Computed values

- (2×2)-O_hcp/Ru(0001) at θ_O = 0.25, surface Ru atom (bonded to O and 9 Ru, and to O of the adsorbate; 1.1 Å below the adsorbate-free surface's top heavy atom; one of 4 alike) beside reacted O3 (split into O (on Ru) and O2 (on Ru)), surface coverage 0.99 nm⁻²: RPBE ΔSCF on r2SCAN+rVV10 geometries (remark: other products may be lower) Ru 3d5/2 BE (vs. E_F, one-point calibration to experiment) 280.27 eV, Ru 3d5/2 BE shift from the substrate signal 0.28 eV